ZrSe2Br2 (C2/m) | HSE06+D3 | shortest Zr–X distance (X in the first shell) 2.715 Å | maximum first-shell bond length around zirconium 2.813 Å
PbZrO3 (P2_1/m, No. 11) | DFT-r2SCAN | shortest Zr–X distance (X in the first shell) 2.056 Å | maximum first-shell bond length around zirconium 2.363 Å